DFT results

- Pd8Si2Se [C2/m]: DFT (r2SCAN) interband part of Im ε(ω) at a photon energy of 3 eV 11, interband part of Im ε(ω) at a photon energy of 5 eV 5.6
- C10H8CdN6S2 [Cmce]: r²SCAN+rVV10 cadmium electric field gradient (V_zz) -6.52 ×10²¹ V/m², Cd quadrupolar asymmetry parameter η_Q 0.23, sulfur electric field gradient (V_zz) 19.9 ×10²¹ V/m², S quadrupolar asymmetry parameter η_Q 0.01, magnitude of e²qQ/h at the S site 33.5 MHz, S NQR frequency ν_NQR (highest line) 16.7 MHz
- Cl₃FrPb [P4/mbm]: r²SCAN+rVV10 shifted to the HSE06 gap real part of the refractive index at 589 nm with the electric field perpendicular to c 2.01, c-axis refractive index at 589 nm 2.05
- AlMn₆Si [P4/mmm]: DFT (r2SCAN) logarithmic derivative of the magnetic moment with respect to volume 1.04, hydrostatic bulk modulus 126 GPa
- Er2CoGe2 [C2/m]: DFT (r2SCAN) Er-5d N(E_F) per eV per Er atom 0.46, Co-3d N(E_F) per eV per Co atom 0.95, Ge-4s N(E_F) per eV per Ge atom 0.014, Ge-4p N(E_F) per eV per Ge atom 0.22
- CSc₂ [P6₃/mmc]: DFT (r2SCAN) scandium electric field gradient (V_zz) 1.30 ×10²¹ V/m², Sc quadrupolar asymmetry parameter η_Q 0.00, magnitude of e²qQ/h at the Sc site 6.93 MHz, Sc NQR frequency ν_NQR (highest line) 1.49 MHz, carbon electric field gradient (V_zz) 0.53 ×10²¹ V/m², C quadrupolar asymmetry parameter η_Q 0.00
- CHfSc [Pmmn]: DFT (r2SCAN) formation energy -0.69 eV per atom
- In₄ScTi₂ [I4/mmm]: DFT (r2SCAN) scandium electric field gradient (V_zz) 3.43 ×10²¹ V/m², Sc quadrupolar asymmetry parameter η_Q 0.00, magnitude of e²qQ/h at the Sc site 18.2 MHz, Sc NQR frequency ν_NQR (highest line) 3.90 MHz, titanium electric field gradient (V_zz) -2.49 ×10²¹ V/m², Ti quadrupolar asymmetry parameter η_Q 0.00
- BBa₂Pt₆Zn [R-3m]: DFT (r2SCAN) elastic modulus c11 125 GPa, elastic modulus c12 72.8 GPa, elastic modulus c13 117 GPa, elastic modulus c33 145 GPa, elastic modulus c44 38.9 GPa, elastic modulus c14 -9.9 GPa
- O₃Sb₂ [C2/m]: r²SCAN+rVV10 shifted to the HSE06 gap real part of the refractive index at 589 nm with the electric field 29° off the a axis 2.17, refractive index at 589 nm at 19° to the c axis 2.21, n_b(589 nm) 2.35; vs experimental value: O3Sb2 (valentinite): refractive index = 2.35 (at 589 nm, anisotropic crystal)
- LaCeTi2O6 [Pmn21]: r²SCAN+U N_v at 300 K 3.7e+20 per cm³, energy offset ΔE to the next same-spin valence band 0.00 eV
- AuGaPd₂ [P4/mmm]: DFT (r2SCAN) reflectance at 450 nm 57 %, reflectance at 550 nm 65 %, reflectance at 633 nm 67 %, reflectance at 650 nm 67 %